According to r2SCAN+rVV10//rev-vdW-DF2, the reaction CHCHCCHO* → CHCHCCO* + H* on Ir(111) (remark: the same calculation in rev-vdW-DF2 missed its lab check) has an activation barrier from the adsorbed reactant of 0.78 eV.

According to HSE06-D3//r2SCAN+rVV10, HI/Si(100)-(2×1) with OH and H on opposite ends of each dimer and every OH on the same side of the row (non-dissociative adsorption, θ = 0.85 nm⁻²) (remark: not checked against measurements; at best metastable, as a reacted form is lower in r2SCAN+rVV10) has an adsorption energy (negative if bound) of -0.39 eV.

At the r2SCAN+rVV10 level, an unsupported w-GaN(0001) film (P6_3mc, 2 cation layers) (bare, faces named by its polarization as cut) (remark: not checked against measurements; the film left that phase as it relaxed, and what it became depends on the search) shows a mean bond length of N bound to 3 cations (at the polarization's positive face) of 1.84 Å and a mean Bader charge of N bound to 3 cations (at the polarization's positive face) of -1.64 e.

At the LDA level, ZnO (wurtzite), Li content 16.7% and Y content 16.7% of cation sites (fully relaxed, single Zn32Li8Y8O48 SQS, single domain) (remark: not checked against measurements) shows a piezoelectric constant e33 of 1.60 C/m², a piezoelectric constant e31 of -0.54 C/m², a piezoelectric constant e15 of -0.45 C/m² and a piezoelectric constant e31,f of a clamped film of -1.44 C/m².

At the HSE06 level, interstitial Si (Si_{i}) in sellaite (MgF2) (remark: a lower state may be missing; the host's gap may be too narrow; the guest may have taken a host atom's site; this method missed its lab check) shows a transition level above valence band (0/-1) of 8.02 eV, a transition level below conduction band (0/-1) of 1.45 eV, a transition level above valence band (-1/-2) of 8.86 eV and a transition level below conduction band (-1/-2) of 0.60 eV.

According to r2SCAN, the complex formed by N at the O position and a missing O atom (N_{O}–v_{O}) in baddeleyite-type HfO2 (charge +3, at a 3-fold site of O, C1 symmetry, atom: the defect's N, with 1 O and 3 Hf as neighbours) has an on-site force constant (stiffest axis, with all other atoms held) of 22.5 eV/Å², an on-site force constant (middle axis, with all other atoms held) of 18.0 eV/Å² and an on-site force constant (softest axis, with all other atoms held) of 7.21 eV/Å².

At the r2SCAN + a wind-force scattering model level, the jump of one host Al atom into a neighboring Al vacancy in Al3Ni (space group Pnma) (2.78 Å jump with fractional vector 0.16, 0.19, 0.45, from the 4c Al site to the 8d Al site) (remark: this method missed its lab check; its sign is often wrong in transition metals) shows an electron-wind coefficient K, the wind's effective charge times the resistivity (negative if pushed along the electron flow) (current along the jump) of -142 μΩ cm, an electron-wind coefficient K, the wind's effective charge times the resistivity (negative if pushed along the electron flow) (current along b) of -141 μΩ cm and an electron-wind coefficient K, the wind's effective charge times the resistivity (negative if pushed along the electron flow) (current along c) of -117 μΩ cm.

At the r2SCAN level, a stack of La-doped HfO2/SiO2 on Si(001) (interface 3, the second interface of SiO2 with HfO2) (remark: one small model of the interface; the same calculation in HSE06 missed its lab check) shows a valence band offset (VBM of amorphous SiO2 less that of amorphous HfO2) of -0.85 eV and a conduction band offset (CBM of amorphous HfO2 less that of amorphous SiO2) of -1.07 eV.

At the r2SCAN level, a freestanding 0.44 nm (110) film of Ag (space group Fm-3m) (3-atomic-layer-thick film) shows a density of states at the Fermi level of 0.292 states/(eV atom).

According to HISS, a substitutional nitrogen impurity (N_O) in an amorphous oxide of In and Zn in the atomic ratio 5:1 (in place of an O atom that had three In nearest neighbors at 2.06, 2.13 and 2.24 Å) (remark: a learned potential made the glass; not checked against measurements, and a related check on crystals missed; one site in one model; includes a lasting rearrangement of the glass) has a transition level below conduction band (+1/-1) of 0.20 eV and a transition level above valence band (+1/-1) of 2.62 eV.

According to HSE06, Hf on Se's site in free-standing monolayer 2H-WSe2 (remark: a lower bound, as the guest's own compounds aren't counted; not checked against measurements) has a formation energy when neutral (W-rich, with Hf from hcp Hf) of 2.06 eV and a formation energy when neutral (Se-rich, with Hf from hcp Hf) of 3.03 eV.

At the transition-state theory on rev-vdW-DF2//r2SCAN+rVV10 (no better than guessing on published processes) level, the initial uptake of MoCl5 with no inhibitor on uncovered W(110) vs. NH2/NH-terminated amorphous Si3N4 (4.3 and 4.3 per nm² respectively) (precursor partial pressure 10 Pa) (remark: this method missed its lab check on sticking probabilities; first steps on ideal surfaces, not a film's selectivity; one patch of a glass that a learned potential made; the slab has a lower form; this approach missed its lab check on selectivity; uptake on Si3N4 may be too high; uptake on W(110) may be too high) shows a log10 of the uptake rate on W(110) over that on Si3N4 (250 °C) of 0.0 and a log10 of the uptake rate on W(110) over that on Si3N4 (400 °C) of 0.5.